Simulation summary

BaCo2(PO4)2 (space group R-3), at T = 300 K by r²SCAN+U => median phonon mean free path for heat conduction 16 nm, median velocity of the phonons responsible for heat conduction 2.7 km s⁻¹, τ_median of heat-conducting phonons 6.9 ps